Computed values

Calculations on the aqueous cleavage of the Si-Si bond of SiH(OSiH3)(SiH3)-SiH3 (a cluster model of silicon's native oxide) by acid hydrolysis with H3O⁺ (3 further explicit waters, etchant at 1 mol/L, direct path with no adduct) with ωB97M-V/SMD//B3LYP-D4 (remark: this method missed its lab check; probably too high, as the hydronium must stay beside the bond) yield a maximum Gibbs energy rise from the reactants or any minimum to a later transition state at 25 °C of 163.1 kJ/mol, a log10 of the reaction rate per bond in 1/s from the Eyring equation at 25 °C with 1 M etchant of -15.8 and a log k$_2$ (Eyring, per bond, k$_2$ in M⁻¹ s⁻¹, 25 °C, infinite dilution) of -15.8.
With PBE0-D3(BJ)/SMD//B3LYP-D4, we obtain for the aqueous cleavage of the Si-O bond of Si(OH)3-OTi(OH)3 (a cluster model of a silicate of Ti) by HF2⁻ (3 further explicit waters, etchant at 1 mol/L, associative path) (remark: this method missed its lab check; the metal has fewer neighbors than in many solids, so may react far more easily than its film; the metal may hold too few waters; forms with a further bridge, which can be much lower, were left out) a maximum Gibbs energy rise from the reactants or any minimum to a later transition state at 25 °C of 43.2 kJ/mol and a log10 of the reaction rate per bond in 1/s from the Eyring equation at 25 °C with 1 M etchant of 5.2.
With LC-ωPBE-D3(BJ)/SMD//B3LYP-D4, we obtain for the cleavage of the Ge–O bond by aqueous OH⁻ in the Ge(OH)$_3$-OGe(OH)$_3$ cluster model of GeO$_2$ (2 further explicit waters, etchant at 1 mol/L, associative path) (remark: this method missed its lab check) a maximum Gibbs energy rise from the reactants or any minimum to a later transition state at 25 °C of 31.9 kJ/mol and a log10 of the reaction rate per bond in 1/s from the Eyring equation at 25 °C with 1 M etchant of 7.2.
With ωB97M-V/SMD//B3LYP-D4, we obtain for aqueous HO$_2$⁻ oxidizing the Si-Si bond of the silicon model cluster SiH$_3$-SiH$_3$ (2 further explicit waters, etchant at 1 mol/L, an alternative to the lowest path found, multistep oxidation) (remark: this method missed its lab check) a maximum Gibbs energy rise from the reactants or any minimum to a later transition state at 25 °C of 58.5 kJ/mol.
With r2SCAN-D4/SMD//B3LYP-D4, we obtain for the cleavage of the Si–N bond by aqueous H$_2$F$_3$⁻ in the Si(CH$_3$)(OH)$_2$-NHSiH$_3$ cluster model of SiCN (3 further explicit waters, etchant at 1 mol/L, associative path) (remark: this method missed its lab check; ωB97M-V's Si-N barriers are far below those from measured etch rates) a maximum Gibbs energy rise from the reactants or any minimum to a later transition state at 25 °C of 49.9 kJ/mol and a log10 of the reaction rate per bond in 1/s from the Eyring equation at 25 °C with 1 M etchant of 4.0.
Calculations on the aqueous cleavage of the Si-O bond of Si(OSiH3)3-OSiH3 (a cluster model of SiO2) by HF with H3PO4 (3 further explicit waters, etchant at 1 mol/L, its parts already together, associative path) with PBE0-D3(BJ)/SMD//B3LYP-D4 (remark: this method missed its lab check) yield a maximum Gibbs energy rise from the reactants or any minimum to a later transition state at 25 °C of 75.6 kJ/mol and a log₁₀(k$_{TST}$/s⁻¹) per bond (25 °C, [preassociated etchant] = 1 M) of -0.5.
With PBE0-D3(BJ)/SMD//B3LYP-D4, we obtain for the aqueous-phase hydrolysis of the Si-N linkage by water in the Si(NH$_2$)$_3$-N(CH$_3$)SiH$_3$ cluster representing SiCN (3 further explicit waters, in pure water, an alternative to the lowest path found, associative path) (remark: this method missed its lab check; ωB97M-V's Si-N barriers are far below those from measured etch rates) a maximum Gibbs energy rise from the reactants or any minimum to a later transition state at 25 °C of 90.4 kJ/mol.
With r2SCAN-D4/SMD//B3LYP-D4, we obtain for the aqueous cleavage of the Si-O bond of SiF-O at a corner of the cube Si8O12, whose other corners bear H (a cluster model of SiO2) by F⁻ (3 further explicit waters, etchant at 1 mol/L, associative path) (remark: this method missed its lab check) a maximum Gibbs energy rise from the reactants or any minimum to a later transition state at 25 °C of 58.3 kJ/mol and a log10 of the reaction rate per bond in 1/s from the Eyring equation at 25 °C with 1 M etchant of 2.6.
With PBE0-D3(BJ)/SMD//B3LYP-D4, we obtain for the aqueous cleavage of the Si-O bond of Si(CH=CH2)(CH3)2-OSiH3 (a cluster model of a silylated oxide or low-k film) by HF (3 further explicit waters, etchant at 1 mol/L, associative path) (remark: this method missed its lab check) a maximum Gibbs energy rise from the reactants or any minimum to a later transition state at 25 °C of 103.8 kJ/mol and a log10 of the reaction rate per bond in 1/s from the Eyring equation at 25 °C with 1 M etchant of -5.4.
Calculations on wet-etch cleavage of the Hf–O bond of Hf(OH)$_3$–OTi(OH)$_3$ (doped/mixed HfO$_2$ cluster model) by HF(aq) with H$_3$O⁺(aq) (3 further explicit waters, etchant at 1 mol/L, its parts already together, an alternative to the lowest path found, a path on which the metal first binds the new group) with LC-ωPBE-D3(BJ)/SMD//B3LYP-D4 (remark: this method missed its lab check; the metal has fewer neighbors than in many solids, so may react far more easily than its film; the metal may hold too few waters; ωB97M-V's barriers on metals are below measured ones; forms with a further bridge, which can be much lower, were left out) yield a maximum Gibbs energy rise from the reactants or any minimum to a later transition state at 25 °C of 73.5 kJ/mol.
Calculations on the solution-phase oxidation by HO$_2$⁻ of the Si–Ge linkage in Si(GeH$_3$)(OH)$_2$–GeH$_3$ (a cluster mimicking SiGe, with water as solvent) (no further explicit waters, etchant at 1 mol/L, multistep oxidation) with PBE0-D3(BJ)/SMD//B3LYP-D4 (remark: this method missed its lab check; with so few waters the barrier may be far off; ωB97M-V's barriers for Ge and SiGe are far above those from measured etch rates) yield a maximum Gibbs energy rise from the reactants or any minimum to a later transition state at 25 °C of 39.2 kJ/mol and a log10 of the reaction rate per bond in 1/s from the Eyring equation at 25 °C with 1 M etchant of 5.9.
Calculations on the aqueous Si(OH)$_2$F-OSi(OH)$_3$ + H$_3$PO$_4$ reaction (Si–O cleavage, SiO$_2$ cluster model) (1 further explicit water, etchant at 1 mol/L, associative path) with ωB97M-V/C-PCM//B3LYP-D4 (remark: this method missed its lab check) yield a maximum Gibbs energy rise from the reactants or any minimum to a later transition state at 25 °C of 56.5 kJ/mol and a log10 of the reaction rate per bond in 1/s from the Eyring equation at 25 °C with 1 M etchant of 2.9.